Task: estimate the PET-MAD-S 1.6 (machine-learned potential) result for orthorhombic Y$_3$ScAl$_2$N$_6$ (Pmmm).
Answer: ΔE$_f$ -1.51 eV/atom